Simulation summary

With DFT-PBEsol, we obtain for the (11-20) surface of Au3ZnSn3 [R-3] (7.9 Å film) a surface energy σ of 0.60 J/m2.

With DFT-HSE06, we obtain for a (10-10)-oriented LaScNi2Ga2 surface [#164] (7.4 Å film) (remark: doubtful: it includes the strain energy of another functional's geometry) a surface energy σ of 1.14 J/m2.

With HSEsol, we obtain for a (101)-oriented Ba5AgZn4 surface [#123] (11.8 Å film) (remark: doubtful: it includes the strain energy of another functional's geometry) a surface energy σ of 0.59 J/m2.

With DFT-PBEsol, we obtain for a (001)-oriented Si3C surface [#63] (10.0 Å film) a surface energy σ of 1.48 J/m2.

Calculations on a (010)-oriented Ca2GaAl2 surface [#12] (6.7 Å film) with PET-OMat-S (machine-learned potential) yield a surface energy σ of 0.78 J/m2.

With r2SCAN+D3(BJ)+SOC, we obtain for a (10-10)-oriented Sc3RhAl3Sn2 surface [#189] (18.0 Å film) a surface energy σ of 1.36 J/m2.

Calculations on a (100)-oriented AuAg4In surface [#12] (4.3 Å film) with DFT-PBEsol yield a surface energy σ of 1.10 J/m2.

Calculations on the (110) surface of RhCo [I41/amd] (7.7 Å film) with r2SCAN+rVV10 yield a surface energy σ of 2.69 J/m2.

Calculations on a (11-20)-oriented titanium monoselenide surface [#187] (6.7 Å film) with DFT-r2SCAN yield a surface energy σ of 1.23 J/m2.

With DFT-r2SCAN, we obtain for a (100)-oriented Ta3Pd surface [#65] (5.2 Å film) a surface energy σ of 2.73 J/m2.

With DFT-PBEsol, we obtain for the (001) surface of Cr2As [P4/nmm] (6.2 Å film) (remark: doubtful) a surface energy σ of 1.25 J/m2.

With DFT (LDA), we obtain for a (100)-oriented Hg3STe2 surface [#36] (6.7 Å film) (remark: doubtful: it includes the strain energy of another functional's geometry) a surface energy σ of 0.38 J/m2.

Calculations on a (100)-oriented TaNbC2 surface [#129] (9.4 Å film) with DFT-PBEsol yield a surface energy σ of 3.46 J/m2.

With DFT-HSE06, we obtain for a (100)-oriented Si2CGe surface [#5] (12.0 Å film) (remark: doubtful: it includes the strain energy of another functional's geometry) a surface energy σ of 1.17 J/m2.

Calculations on a (0001)-oriented Mg8ScPt6 surface [#148] (10.8 Å film) with DFT-HSE06 (remark: doubtful: it includes the strain energy of another functional's geometry) yield a surface energy σ of 0.92 J/m2.

With DFT-PBEsol, we obtain for the (010) surface of Ta2Rh3 [Fdd2] (9.8 Å film) a surface energy σ of 3.02 J/m2.

With MS1, we obtain for the (100) surface of Fe3RhPd2 [Cmmm] (7.5 Å film) (remark: doubtful: it includes the strain energy of another functional's geometry) a surface energy σ of 2.02 J/m2.

Calculations on a (001)-oriented lead(IV) sulfide surface [#205] (10.3 Å film) with r2SCAN+SOC (remark: doubtful: it includes the strain energy of another functional's geometry) yield a surface energy σ of 0.19 J/m2.

Calculations on a (110)-oriented NbRuNiAl surface [#216] (4.3 Å film) with HISS (remark: doubtful: it includes the strain energy of another functional's geometry) yield a surface energy σ of 2.20 J/m2.

Calculations on a (010)-oriented TiTaW2 surface [#44] (9.0 Å film) with WC (remark: doubtful: it includes the strain energy of another functional's geometry) yield a surface energy σ of 2.82 J/m2.

Calculations on a (11-20)-oriented Ca2Cu2AsSb surface [#187] (8.6 Å film) with DFT-PBEsol yield a surface energy σ of 0.99 J/m2.

Calculations on a (11-20)-oriented magnesium cyanamide surface [#194] (8.1 Å film) with WC (remark: doubtful: it includes the strain energy of another functional's geometry) yield a surface energy σ of 0.93 J/m2.

Calculations on the (100) surface of Mg3Hf2TaN6 [C2/m] (6.6 Å film) with DFT-r2SCAN yield a surface energy σ of 1.36 J/m2.

Calculations on a (100)-oriented MoCoNi2Si5 surface [#119] (5.6 Å film) with DFT-HSE06 (remark: doubtful: it includes the strain energy of another functional's geometry) yield a surface energy σ of 1.89 J/m2.

With HISS, we obtain for a (100)-oriented Co2Ni8Zn surface [#12] (6.1 Å film) (remark: doubtful: it includes the strain energy of another functional's geometry) a surface energy σ of 1.24 J/m2.

Calculations on a (11-20)-oriented BaMgAgGa surface [#160] (7.0 Å film) with PET-OMat-S (machine-learned potential) yield a surface energy σ of 0.53 J/m2.

Calculations on the (100) surface of Cd5S3Se2 [Immm] (7.7 Å film) with DFT (LDA) (remark: doubtful: it includes the strain energy of another functional's geometry) yield a surface energy σ of 0.70 J/m2.

With DFT-PBEsol, we obtain for a (001)-oriented MoCo5Pt6 surface [#71] (5.7 Å film) a surface energy σ of 2.58 J/m2.

Calculations on the (001) surface of Sr2In2Al [C2/m] (10.5 Å film) with DFT-PBEsol yield a surface energy σ of 0.66 J/m2.

With DFT-HSE06, we obtain for a (100)-oriented Rb4KF5 surface [#87] (8.8 Å film) a surface energy σ of 0.24 J/m2.

With r2SCAN+SOC, we obtain for a (100)-oriented ThAsS surface [#129] (6.0 Å film) (remark: doubtful: it includes the strain energy of another functional's geometry) a surface energy σ of 1.10 J/m2.

With MACE-MPA-0 (machine-learned potential), we obtain for a (010)-oriented Pb4SnSSe4 surface [#12] (6.4 Å film) a surface energy σ of 0.40 J/m2.